First-principles data

CsLi2YBr6 [P1], Cd substituting for Li (site 2 of 2), 1 in 6 / SOGGA / cell spin magnetic moment: 1.001 μ_B / maximum atom-resolved spin moment: 0.300 μ_B
La2Zn3Al6 [P31m], Lu substituting for La, 1 in 6 / PET-MAD-S 1.6 (machine-learned potential) / energy of substitution: 0.75 eV